formula & case & theory & remark & share of O in the valence band edge & share of Ti in the conduction band edge & share of O in the conduction band edge \\
\hline
oxygen-deficient Al-doped rutile TiO2 (2 Ti-site Al and 1 O vacancy in 8 f.u.) & lowest-energy arrangement considered, +1% biaxial epitaxial strain, (101) film, SG P1 & r2SCAN+rVV10 & not checked against measurements & 0.97 & 0.89 & 0.09 \\